Computed values

Q: What does r2SCAN+rVV10 give for the SnGa2MgAs4(1 2 1) surface (I-4, tetragonal)?
A: The surface energy is 0.84 J/m².

Q: What does DFT-PBEsol give for Th31Yb (Pm-3m, cubic)?
A: The formation energy is 0.01 eV per atom.

Q: What does r2SCAN+rVV10 give for Y2PS (R-3m, rhombohedral)?
A: The theoretical band gap is 0.00 eV.

Q: What does r2SCAN+U give for V2PbSr2O8 (R3m, rhombohedral)?
A: The density is 5.49 g/cm³ and the energy above competing phases is 4 meV/atom.